First-principles data

magnesium boron nitride in P4/mmm by PET-MAD-S 1.6 (machine-learned potential) (remark: without LO-TO splitting) -> highest Γ-point phonon frequency 1748 cm^-1